Computed values

* zinc-blende SiGe, manganese at the silicon position, an ordered alloy, charge 0, spin 3/2, about C3v symmetry, nucleus: Mn with 4 Ge at 2.45 to 2.51 Å, part of the defect and with the most spin: PBEsol on HSE06 geometries (remark: may be spin-contaminated; sensitive to the k-mesh) net spin on the atom (in its Voronoi cell) 3.692 electrons
* reaction Ni(iPr-amd)2* → Ni(CH3CH(CH3)NC(CH3)NC(CH3)CH3)(iPr-amd)* + H* on Al/Ni-terminated NiAl(110) precovered with 0.6 iPr-amd per nm², 1.64 nm² cell, iPr-amd: N,N'-diisopropylacetamidinate: optB88-vdW//rev-vdW-DF2 (remark: the same calculation in rev-vdW-DF2 missed its lab check on clean surfaces' barriers; any barrier to entering the layer is left out) energy of the transition state relative to the gas-phase reactant -0.62 eV
* Cd-doped GaP (F-43m, 3.9×10²⁰ cm⁻³, 1.56% of Ga sites substituted), periodic array of neutral dopants, at the undoped r2SCAN lattice: r2SCAN (remark: not checked against measurements) change from spin-orbit coupling in the Fermi level's depth in the band (undoped host with as many holes in rigid bands) 0.026 eV
* monolayer-F-covered 4H-SiC(000-1), one F per top-layer C atom, etch step F(g) → F (on its neighbour Si), with the surface's C-Si parted (the first reaction of F• near the C-Si back bond of (*Si)3CF), 0.98 nm² cell: RPBE//r²SCAN+rVV10 (remark: not checked against measurements; on the hexagonally stacked one of this polytype's two terraces) adsorption energy before reaction (negative if bound) -0.11 eV, reaction energy (from the separated reactants to the product) -1.86 eV
* cyclo[C(CH3)N(CH3)SiH2N(CH3)]* → cyclo[C(CH3)N(CH3)SiHN(CH3)]* + H* step on NiSi(010) (mixed Ni/Si termination, axes b < a < c): rev-vdW-DF2 (remark: not checked against measurements) reaction energy (each species adsorbed separately) -0.31 eV
* H interstitial in amorphous In-W-O (In:W = 5:1), 165-atom sample no. 6, Fermi level at the conduction band minimum, against ½H2: HSE06 (remark: a learned potential made the glass; not checked against measurements) formation energy at the most stable site (charge +1) -1.03 eV, formation energy at the most stable site (charge -1, counting only the hydride at -1) 0.42 eV
* AlN, beryllium at the aluminum position complexed with magnesium at the aluminum position, charge 0, spin 1, about C1 symmetry, nucleus: Al with 4 N at 1.83 to 1.89 Å, 1.89 Å from the atom with the most spin: PBEsol on HSE06 geometries net spin on the atom (in its Voronoi cell) 0.000 electrons
* amorphous SiO2 with 4.1 OH groups/nm², C atom (in a molecule with no bond to the surface; bonded to 2 H and 2 C; one of 2 alike) of intact adsorbed BuPO3H2, coverage 0.69 per nm²: PBEsol ΔSCF on r²SCAN+rVV10 geometries (remark: not checked against measurements; one small patch, and a learned potential made the glass; the surface is metastable, as it has a lower form) core-level C 1s binding-energy shift (relative to C bonded to 2 H and 2 C in gaseous BuPO3H2, a mean over 2 such atoms) -0.81 eV